HgI2O6 (Pca21, no. 29) | r²SCAN+rVV10 | maximum M_2 (longitudinal acoustic mode): 51.10 10⁻¹⁵ s³/kg | highest value of the Brillouin figure n⁷p²/(ρv): 1178.6 10⁻⁹ m² s/kg | pressure coefficient of the mean refractive index: 24.11 10⁻³ per GPa | highest photoelastic stress coefficient: 30.93 per TPa
Cs3Rb5S4H4I4 (R3m, no. 160) | r²SCAN+rVV10 | maximum M_2 (longitudinal acoustic mode): 56.30 10⁻¹⁵ s³/kg | highest value of the Brillouin figure n⁷p²/(ρv): 323.2 10⁻⁹ m² s/kg | pressure coefficient of the mean refractive index: 44.95 10⁻³ per GPa
BiCs3Se3 (P213, no. 198) | r²SCAN+rVV10 | maximum M_2 (longitudinal acoustic mode): 145.27 10⁻¹⁵ s³/kg | highest value of the Brillouin figure n⁷p²/(ρv): 764 10⁻⁹ m² s/kg | pressure coefficient of the mean refractive index: 81.73 10⁻³ per GPa | highest photoelastic stress coefficient: 30.61 per TPa
Al2CuNaTe4 (Pmn21, no. 31) | r²SCAN+rVV10 | maximum M_2 (longitudinal acoustic mode): 7.22 10⁻¹⁵ s³/kg | highest value of the Brillouin figure n⁷p²/(ρv): 139.8 10⁻⁹ m² s/kg | pressure coefficient of the mean refractive index: 2.66 10⁻³ per GPa | highest photoelastic stress coefficient: 40.9 per TPa
AgCuHgZnBr6 (C2) | r²SCAN+rVV10 | maximum M_2 (longitudinal acoustic mode): 141.47 10⁻¹⁵ s³/kg | highest value of the Brillouin figure n⁷p²/(ρv): 1526.5 10⁻⁹ m² s/kg | pressure coefficient of the mean refractive index: 34.52 10⁻³ per GPa | highest photoelastic stress coefficient: 110 per TPa
Sr2PH (P21/c) | r²SCAN+rVV10 | maximum M_2 (longitudinal acoustic mode): 10.86 10⁻¹⁵ s³/kg | highest value of the Brillouin figure n⁷p²/(ρv): 464 10⁻⁹ m² s/kg | pressure coefficient of the mean refractive index: 14.42 10⁻³ per GPa | highest photoelastic stress coefficient: 8.47 per TPa
Nb4TiSr3O15 (Pc, no. 7) | r²SCAN+rVV10 | maximum M_2 (longitudinal acoustic mode): 19.98 10⁻¹⁵ s³/kg | highest value of the Brillouin figure n⁷p²/(ρv): 871 10⁻⁹ m² s/kg | pressure coefficient of the mean refractive index: 7.18 10⁻³ per GPa | highest photoelastic stress coefficient: 18.04 per TPa